Computed values

V_N in a TaN(001)/m-HfO2(001)/TaN(001) stack, in the electrode, 4.2 Å from interface 1, coordinated by 6 Ta, 7.5×10¹³ cm⁻² by HSE06 (remark: one site in one model; only its sign was checked against measurements) -> Δφbn (positive if EWF rises) -0.04 eV
Cl_O in the Ti3AlC(001)/m-HfO2(001)/Ti3AlC(001) stack, 2.2 Å from the terminating plane of the electrode at interface 1, local bonding 2 Hf + 1 Ti, density per area 7.5×10¹³ cm⁻² by r2SCAN (remark: one site in one model; the defect moves or rebonds away from this site; another form of the defect shifts it differently; only its sign was checked against measurements) -> Δφbn (positive if EWF rises) 0.00 eV
an O vacancy in a stack of monoclinic HfO2(010) between TiN(001) electrodes with 3.7 more O per nm², 4.3 Å from the electrode's outer plane at interface 2, in the monoclinic HfO2, at a site bonded to 4 Hf, 9.4×10¹³ per cm² by LAK (remark: one site in one model; includes a wider rearrangement of the stack; only its sign was checked against measurements) -> Δφbn (positive if EWF rises) -0.22 eV
O vacancy in a stack of orthorhombic Hf0.5Zr0.5O2 between TiN(111) electrodes, 1.1 Å from the terminating plane of the electrode at interface 1, local bonding 3 Ti + 1 Zr, density per area 6.3×10¹³ cm⁻² by LAK (remark: one site in one model; the oxide holds a little charge at the Fermi level; only its sign was checked against measurements) -> Δφbn (positive if EWF rises) -0.02 eV
O in place of N in the a-ZrO2 stack between TiN(001) electrodes, with an added 5.2 O/nm², in the electrode, 4.3 Å from interface 1, coordinated by 6 Ti, 8.6×10¹³ cm⁻² by PBEsol (remark: one site in one model; only its sign was checked against measurements) -> Δφbn (positive if EWF rises) -0.01 eV